Computed values

At the DFT (r2SCAN) level, a substitutional tin impurity at the gallium site (Sn_Ga) (site 2 of 2) in ScGa2AlO6 [R3] (on 1 of 8 sublattice sites) shows a largest on-site spin moment of 0.313 μ_B. At the PBE+U level, Ca2Ti2MnO8 [C2/m] shows a largest on-site spin moment of 3.060 μ_B. At the DFT (LDA) level, a neutral tin-on-tellurium antisite defect (Sn_Te) in SnSb2S2Te2 [R-3m] (28-atom supercell, referenced to the pure elements) (remark: doubtful: it includes the strain energy of another functional's geometry) shows a ΔEf of -0.5 eV. At the DFT (r2SCAN) level, the (010) surface of wolframite-type ScTaO4 [P2/c] (11.3 Å film) shows a calculated Eg^dir of 4.556 eV. At the DFT (PBE) level, a neutral P vacancy (next to 1 Al, 1 Ga and 2 In) in InGaAlP3 [Cm] (36-atom cell) (remark: doubtful) shows a net μ_spin per cell of 0.443 μ_B and a largest on-site spin moment of 0.075 μ_B. According to PBE+D3(BJ), a 2D slab of In2TeSe [R3m] (3 monolayers) has a cleavage energy Ecl of 0.3 J/m^2. According to DFT (PBE), the antifluorite Na2Se(110) surface (4.8 Å thick layer) has a VBM depth below vacuum of 4.4 eV. According to HSE06@PBE, the SnSiO4(010) surface [Cmmm] (9.8 Å thick layer) has a calculated VBM–CBM gap of 2.9 eV. According to DFT (PBEsol), the Pt3Pd2(10-11) surface [R-3m] (7.1 Å thick layer) has an average nearest-neighbor distance ⟨dNN⟩ of 2.670 angstrom, a height difference between the highest and lowest nuclei in the film of 6.462 angstrom and a min. internuclear distance of 2.653 angstrom. According to MACE-MPA-0 (machine-learned potential), a substitutional tantalum impurity at the molybdenum site (Ta_Mo) in MoCo2 [I4_1/amd] (-1.2% (001) epitaxial strain, dopant fraction 1/8) has a substitution energy of -0.8 eV. According to DFT (PBE), HfN [P6_3/mmc] has an electronic DOS in a window of about ±0.2 eV centered on the Fermi energy of 0.251 states/eV per atom. According to DFT (PBEsol), the L10 PdNi(110) surface [P4/mmm] (9.4 Å thick layer) has a WF of 5.1 eV. At the MACE-MPA-0 (machine-learned potential) level, a substitutional bromine impurity at the chlorine site (Br_Cl) in vacancy-ordered double perovskite Cs2TiCl6 (on 1 of 24 sublattice sites) shows a substitution energy of 0.4 eV. At the DFT (PBE) level, a 2D slab of HfSn3Se6S2 (remark: doubtful: it includes the strain energy of another functional's geometry) shows an E_mix (reference: HfSn3Se8 and HfSn3S8 sheets of the same type) of -1.146 meV per atom. According to DFT (LDA), Ru15Au [Fmm2] has an electronic DOS in a window of about ±0.4 eV centered on the Fermi energy of 0.877 states/eV per atom. According to HSE06@PBE, a sheet of Bi4SSeTe4 [C2/m] (2 layers) has a VBM depth below vacuum of 5.2 eV. According to vdW-DF-cx, a neutral sulfur-on-antimony antisite defect (S_Sb) (3-fold site) in Sb2STe2 [R3m] (35-atom supercell, referenced to the pure elements) (remark: doubtful: it includes the strain energy of another functional's geometry) has a ΔEf of 1.7 eV. At the DFT (PBEsol) level, the Mg4ZnO5(110) surface [C2/m] (11.3 Å thick layer) shows an average nearest-neighbor distance ⟨dNN⟩ of 2.000 angstrom, a height difference between the highest and lowest nuclei in the film of 10.73 angstrom and a min. internuclear distance of 1.857 angstrom. At the DFT (PBE) level, a neutral Ga-on-Lu antisite in LuGa3 [Pm-3m] (32-atom cell, Ga-rich) (remark: doubtful: it includes the strain energy of another functional's geometry) shows a ΔEf of 1.0 eV. According to DFT (PBEsol), AgIr3 [Pm-3m] has an electronic DOS in a window of about ±0.4 eV centered on the Fermi energy of 1.429 states/eV per atom, an orientationally averaged unscreened plasma frequency of 6.444 eV, a product of resistivity and electron mean free path, averaged over directions of 4.962 10⁻¹⁶ Ω m² and a mixing energy relative to Ir and Ag in the Fm-3m structure of 475.1 meV per atom. According to DFT (PBE), the (11-20) surface of InGaAlSb3 [P3m1] (4.5 Å film) has an electron affinity of 3.8 eV. At the DFT (LDA) level, V substituting for Mo in Mo [Im-3m] (1 in 32) shows a lattice parameter along the a axis of 3.104 angstrom, an average distance from the dopant site to its 8 nearest neighbors of 2.673 angstrom and a relative change in volume per atom of -0.523 %. According to DFT (PBEsol), In4Ga2PAs5 [Cm] has an enthalpy of formation of -0.2 eV/atom. According to MACE-MPA-0 (machine-learned potential), Ta6C2N [P312] has a Voigt–Reuss–Hill shear modulus of 109.6 GPa, a Young's modulus (Voigt–Reuss–Hill average) of 291.3 GPa, a max. Γ phonon freq. (computed cell) of 613.5 cm⁻¹ and an alloy formation enthalpy from the P-31m parent compounds Ta2N and Ta2C of 9.024 meV per atom.